Within DFT-PBEsol, Fe_Cu in wurtzstannite Cu2ZnGeS4 (1-in-8 replacement) is found to have a substitutional energy of 0.87 eV.
Within vdW-DF3-opt1, C_i^0 in ScZr3Sn2 (P-4m2) (24-atom supercell, referenced to the pure elements) (remark: doubtful: it includes the strain energy of another functional's geometry) is found to have a defect formation energy of -0.98 eV.
Within r²SCANh, H_F in SrPO3F (P2_1/c) (1-in-4 replacement) is found to have a calculated largest eigenvalue gap in the neighborhood of the Fermi level of 7.330 eV and a calculated HOMO-LUMO gap of 7.330 eV.
The (110) facet of Mg2MnGaN4 (Pmn2_1) (8.5 Å thick film) was studied in DFT (r2SCAN), where its surface energy σ equals 1.38 J/m².